Calculated properties

* InGaZnO4 with an amorphous structure, Ga atom (bonded to 4 O; 3.36 Å from the defect) at an O vacancy holding two H (charge 0; as two H on metals; the missing O was bonded to 3 In and 1 Ga; nearest metals Ga at 1.7 Å, In at 2.1 Å, In at 2.3 Å, In at 2.6 Å and Zn at 3.4 Å): LAK on r2SCAN geometries (remark: such values missed their lab check; a learned potential made the glass) quadrupole coupling C_Q of ⁷¹Ga 16.5 MHz
* molybdenum (Im-3m, No. 229), Pd on Mo's site at the top of the slip by 1/2[1-11] on (110): DFT-r2SCAN (remark: not checked against measurements) segregation energy (on the site nearest the fault plane, negative if bound) -0.933 eV, change in the fault energy per 1% of sites (estimated for a dilute random solution) -50.6 mJ/m²
* amorphous In-Ga oxide (In:Ga = 1:1), Ga atom (neighbours O at 1.82, 1.83 and 1.90 Å; H at 1.62 Å; nearest metal Ga at 3.15 Å; 1.62 Å from the defect) at an O vacancy holding one H (charge +1; as H on metal; the missing O was bonded to 1 In and 2 Ga; nearest metals Ga at 1.7 Å, In at 2.2 Å, Ga at 2.8 Å, In at 3.4 Å and Ga at 3.6 Å): LAK ΔSCF on r2SCAN geometries (remark: not checked against measurements; a learned potential made the glass; includes a lasting rearrangement of the glass; without the cell's charged background, about 0.2 eV higher per unit of positive charge) core-level Ga 2p binding-energy shift (relative to its element's mean in the defect-free film) 0.13 eV
* amorphous SiO2, one Ne atom: r2SCAN on r2SCAN+rVV10 geometries (remark: not checked against measurements; a learned potential made the glass) solution energy at the lowest site (from the free gas, negative if bound, median over 5 cells) -0.06 eV
* single gas-phase pair of neutral P and Xe atoms, lowest-lying state found, measured from the free-atom dissociation limit: scalar-relativistic MP2 (remark: not checked against measurements) interaction energy (1.6 Å apart) 17.55 eV, interaction energy (1.8 Å apart) 8.389 eV, interaction energy (2 Å apart) 4.309 eV, interaction energy (2.2 Å apart) 2.579 eV, interaction energy (2.4 Å apart) 1.920 eV, interaction energy (2.6 Å apart) 1.362 eV
* hcp titanium, vacancy-assisted diffusion of substitutional rhenium on titanium sites, path: the lowest for long-range travel within one plane: DFT-PBEsol migration barrier 0.76 eV
* adsorbed Ta cluster of size n = 5 on an isolated MoS2 monolayer with a 1/16 fraction of S vacancies in its top S plane, no chemical reaction with the support: DFT-PBEsol (remark: the same calculation in r2SCAN+rVV10 missed its lab check; rests on an intact structure that is metastable against reacting with the surface; the flat form isn't level) energy of the heaped or upright form less the flat-lying form -0.63 eV
* reaction Mo(N(CH3)2)2N* → Mo(N(CH3)2)N* + N(CH3)2* on Mo/N-terminated β-Mo2N(001): RPBE//rev-vdW-DF2 (remark: this method puts whole depositions too far uphill) reaction energy (each species adsorbed separately) 0.61 eV
* bare Ru(0001) slab, F atom (bonded to C; F-C 1.35 Å; one of 2 alike) of intact adsorbed hexafluorobutadiene, adsorbed at a surface density of 0.99 × 10¹⁴ per cm²: r2SCAN on r2SCAN+rVV10 geometries Bader charge of F (ground state) -0.66 e, Bader charge of F (with the core hole, counting its charge) 0.02 e, adsorbate's gain of Bader electrons with the core hole (which overstates the charge transfer) 0.68
* surface reaction CH3OH(ad) → CH3(ad) + OH(ad) on Si-terminated TiSi2(021) (C49 phase, axis order a < c < b): RPBE//rev-vdW-DF2 (remark: not checked against measurements) reaction energy (each species adsorbed separately) -1.91 eV
* wurtzite GaN alloyed with Sr and Hf at 25% and 25% of the cation sites, respectively, zero pressure, one Ga24Sr12Hf12N48 SQS: DFT-PBEsol (remark: not checked against measurements) lattice constant a 3.487 Å, lattice constant c 5.403 Å
* the gas-phase dissociative electron attachment e⁻ + CH2=CHCN → CHCHCN⁻ + H, parent molecule: acrylonitrile: PBE0-D3(BJ)//ωB97X-D3(BJ) (remark: not checked against measurements) thermochemical threshold energy at 0 K 2.90 eV
* one Ti atom on free-standing monolayer h-BN with a 21.8° tilt boundary of pentagons and heptagons, with N-N bonds, at the transition state for passing through: r2SCAN+rVV10 (remark: a lower path may be missing; the highest hop lies on one face, not in the crossing) height above the sheet's mid-plane 2.17 Å, Bader charge of Ti 0.39 e, Hirshfeld moment of Ti 3.25 μB, net spin moment 4 μB, shortest Ti-N distance 2.41 Å, shortest Ti-B distance 2.41 Å
* single gas-phase pair of neutral Mn and Rb atoms, lowest state found, impact parameter b = 0, vs. E_cm: scalar-relativistic LDA (remark: not checked against measurements) distance of closest approach (at 1000 eV) 0.573 Å, distance of closest approach (at 3000 eV) 0.3958 Å
* fcc Cu(110) with a single O adatom per supercell, lateral cell area of 108 Å²: LAK + Boltzmann transport (remark: the same calculation in r2SCAN missed its lab check) diffuseness 1 - p of electron scattering (share of drift momentum lost, 0 if specular) 0.398, added resistivity times thickness per surface of a thick film (averaged over current directions) 5.24 μΩ cm nm, added resistivity times thickness per surface of a thick film (current along [1-10]) 4.50 μΩ cm nm, added resistivity times thickness per surface of a thick film (current along [001]) 6.00 μΩ cm nm, diffuse-scattering cross-section per defect 31.2 Å², rise in resistivity times thickness over the clean surface's, scaled to one defect per nm² 4.11 μΩ cm nm
* otherwise H-terminated Si(001)-(2×1), reaction BH2* + H* → BH* + H2(g) (elimination from an adsorbed fragment; the group's H leaves with the other site's H) at the two atoms of one dimer (Ge-BH2 and Ge-H), in-plane supercell area 2.36 nm²: rev-vdW-DF2//r2SCAN+rVV10 (remark: not checked against measurements; other bonds change too; the initial surface has a lower form; the surface rearranged as it relaxed) reaction energy (to the separated products) 1.11 eV, reaction energy (to the adsorbed products, before desorption) 1.08 eV
* amorphous GaZnO_x (Ga/Zn = 1/1), Zn atom (neighbours O at 1.90, 1.98 and 1.99 Å; nearest metal Zn at 2.91 Å; 1.93 Å from the defect) with the most spin in its sphere at an O vacancy (charge +1; the missing O was bonded to 1 Ga and 2 Zn; nearest metals Ga at 1.6 Å, Zn at 1.9 Å, Zn at 1.9 Å, Zn at 3.4 Å and Zn at 3.5 Å): DFT-r2SCAN (remark: not checked against measurements; a learned potential made the glass; the isotropic part lacks core polarization; this form is never the stable one in HSE06) isotropic ⁶⁷Zn hyperfine coupling 242 MHz, principal ⁶⁷Zn hyperfine value (smallest in size) 231 MHz, principal ⁶⁷Zn hyperfine value (middle in size) 236 MHz, principal ⁶⁷Zn hyperfine value (largest in size) 260 MHz
* gas-phase dissociative electron attachment e⁻ + EtCOMe → CH3CH2C(O)CH2⁻ + H, parent molecule: 2-butanone: B2GP-PLYP-D3(BJ)//ωB97X-D3(BJ) (remark: not checked against measurements) thermochemical threshold energy at 0 K 2.30 eV
* gaseous Ir(OH), name: hydroxoiridium: ωB97M-V without VV10//ωB97X-D3(BJ) dipole moment 2.07 D
* CoCl2(10-14) slab with one more CoCl2 unit, reaction Co* + 2 Cl* + pyridine(g) → CoCl2(py)(g) (py = pyridine) at the added Co atom (originally bonded to 4 Cl), 1.49 nm² slab cell: rev-vdW-DF2//r2SCAN+rVV10 (remark: not checked against measurements) overall reaction energy per atom removed -0.06 eV
* AlI3 adspecies on the Al termination of Al3Ti(110): RPBE//rev-vdW-DF2 (remark: the same calculation in rev-vdW-DF2 missed its lab check on binding energies; some starts fell apart, so it may be short-lived) harmonic free energy of adsorption at 10 Pa (200 °C) -0.02 eV, harmonic free energy of adsorption at 10 Pa (300 °C) 0.24 eV, harmonic free energy of adsorption at 10 Pa (400 °C) 0.50 eV
* H at the coincidence-site-lattice interface Ru(0001)/bcc Ta(110), 0.76 nm² of interface per solute atom, supercell with 6:5 surface cells, rotation angle 19.5°, in-plane strains in Ta of 0.2% and -1.8%: DFT-PBEsol (remark: the same calculation in r2SCAN missed its lab check; an idealized interface, with no sites tried inside the Ta; the conductor would break within itself first) Rice-Wang change in the work of separation per solute atom (negative if embrittling) (solute on the Ta fracture surface) -0.68 eV
* gaseous RhCp(SMe2)⁻, doublet, anion of: (cyclopentadienyl)(dimethyl sulfide)rhodium: ωB97X-D3(BJ) zero-point energy 4.330 eV
* the aqueous equilibrium [IrCl4(H2O)2]⁻ + Cl⁻ ⇌ [IrCl5(H2O)]²⁻ + H2O: PBE0-D3(BJ)/SMD//B3LYP-D4 with 12 explicit outer waters (remark: the same calculation in ωB97M-V/SMD missed its lab check; the method's mean absolute error on like measurements is 2.2 log units) log10 of the binding constant at 25 °C -2.1